Simulation summary

When a Be vacancy next to a Li dopant on a Be site in wurtzite BeO (in its lowest form at each charge) is calculated with DFT-HSE06 (remark: not checked against measurements), the lowest diagonal component of the elastic dipole tensor in its principal axes, for charge state -1 and a Fermi level at the valence band edge (positive if it swells the crystal) is 4.2 eV, the P2 (principal elastic dipole components ordered P1 ≤ P2 ≤ P3, positive = expansive), q = -1, EF = E_VBM is 12.6 eV and the elastic dipole tensor, max. principal value (q = -1, EF at VBM, > 0 for expansion) is 17.1 eV.
When the gas-phase reaction SiF(OCH₃)₃ + CH₃OH → Si(OCH₃)₄ + HF is calculated with PW6B95-D3(BJ)//ωB97X-D3(BJ), the molar reaction enthalpy ΔrH at T = 298 K is 38.5 kJ/mol.
We ran HSE06-D3(BJ)//r2SCAN+rVV10 on the etch step (*NH)SiF2(CH3) + H2O(g) → *NH2 + SiF2(CH3)(OH)(g) (H2O breaking the last Si-N back bond) on SiO₂(101) surface in the α-cristobalite phase with a silanol number of 4.9 OH/nm² (single silanols) (1.63 nm² cell) and found that its theoretical E_gap (thin slab, incl. surface states, before reaction) is 6.91 eV, its pre-reaction highest occupied energy level of the slab with respect to vacuum is -8.00 eV, its lowest unoccupied level of the slab relative to the vacuum level before reaction is -1.09 eV, its theoretical band gap of the thin slab at the transition state, including surface states is 7.34 eV, its theoretical electronic band gap of the thin slab model at the end of the step, including surface states, with any evolved gas removed is 6.97 eV and its highest occupied energy level of the slab relative to vacuum after the reaction step and removal of any gaseous product is -8.25 eV.
We ran RPBE on r2SCAN geometries on vacancy-assisted diffusion of substitutional Re on Ti sites in Ti₂CN (space group I4₁/amd, no. 141) (an ordered alloy) (remark: not checked against measurements) and found that its impurity–vacancy binding energy (positive if attractive) is 0.50 eV.
When the band of the wag of NH2 bonded to two Mo (mixed with the twist of NH2 bonded to two Mo; the higher in wavenumber of 2 such; one mode per cell) at the reacting site after the step N2H4 → NH2* + NH2* (N2H4 dissociates at its N-N bond) on bare Mo(110) (1.1 nm² cell) is calculated with r2SCAN+rVV10 (remark: not checked against measurements; the product may have lower forms), the IR intensity per cell from the dynamic dipole normal to the surface is 0.2 km/mol.
When the reaction AlH3(N(CH3)3)* → AlH3* + N(CH3)3* on Al-terminated γ-TiAl(110) precovered with 8.8 Cl per nm² (1.37 nm² cell) is calculated with r2SCAN+rVV10//rev-vdW-DF2 (remark: the same calculation in rev-vdW-DF2 missed its lab check on clean surfaces' barriers; the layer has a lower arrangement that the search missed; the surface itself rearranges; counts from the reactant's rearranged layer; the search may have missed a lower arrangement of the layer; may include a further rebuilding of the surface; the layer is metastable; only an estimate, as no saddle converged; the slab's lower magnetic state isn't used), the transition-state energy referenced to the vapour-phase reactant is -1.03 eV and the coverage-induced shift of the transition-state energy from its clean-surface value, both relative to the gas phase is -0.01 eV.
When SiH₃(NiPr₂)/TiN(111) (Ti-terminated, clean) (coverage 1.08 per nm², intact) is calculated with r2SCAN+rVV10 (remark: the slab's magnetism is unchecked; the slab's magnetism is probably much exaggerated; at best metastable, as a reacted form is lower in r2SCAN+rVV10), the distortion energy of the surface on adsorption is 0.11 eV, the deformation energy of the adsorbate is 2.22 eV, the adsorbate-surface interaction energy relative to the deformed fragments is -5.39 eV and the ΔEc,nl on adsorption (nonlocal dispersion term) is -0.75 eV.
When a surface Al atom (bonded to 3 N, and to N of the adsorbate; 0.1 Å above the adsorbate-free surface's top heavy atom) beside intact adsorbed SiMe3(NHSiMe3) on bare AlN(10-10) (coverage 0.59 per nm²) is calculated with r2SCAN on r2SCAN+rVV10 geometries (remark: at best metastable, as a reacted form is lower), the net Bader charge of the aluminum atom in the ground state is 2.40 e and the atoms-in-molecules (AIM) charge on Al with the core vacancy present and its charge counted is 2.64 e.
When gaseous Si(CH2CH3)3(CH3) is calculated with ωB97X-D3(BJ), the permanent electric dipole moment (μ) is 0.06 D.
When the vapor-phase conversion of MoF₆ and GeH₄ into MoHF₅ and GeH₃F by exchange of ligands is calculated with transition-state theory with Eckart tunneling on PW6B95-D3(BJ)//ωB97X-D3(BJ) (remark: not checked against measurements), the common logarithm of the high-pressure limiting rate coefficient in cm³ molecule⁻¹ s⁻¹ at 100 °C is -27.8, the common logarithm of the high-pressure limiting rate coefficient in cm³ molecule⁻¹ s⁻¹ at 200 °C is -24.6, the common logarithm of the high-pressure limiting rate coefficient in cm³ molecule⁻¹ s⁻¹ at 300 °C is -22.6 and the common logarithm of the high-pressure limiting rate coefficient in cm³ molecule⁻¹ s⁻¹ at 400 °C is -21.1.
We ran r2SCAN+rVV10 on non-polar orthorhombic (Pbcn) HfO2 with Sr on 3.12% of the cation sites and W on 3.12% of the cation sites (stress-free, one quasi-random Hf30SrWO64 cell) and found that its average effective coordination number of Sr is 6.3, its average bond length lav of Sr is 2.412 Å, its average effective coordination number of Hf is 5.8, its average bond length lav of Hf is 2.081 Å, its average effective coordination number of W is 5.6 and its average bond length lav of W is 1.912 Å.
We ran r2SCAN+rVV10 on m-WO₃(001), clean before modification, with 1.8 O nm⁻² converted to 2 Br each (1.08 nm² cell) and found that its E_vac(modified) − E_vac(unmodified), each relative to the potential deep in the slab is 0.21 eV.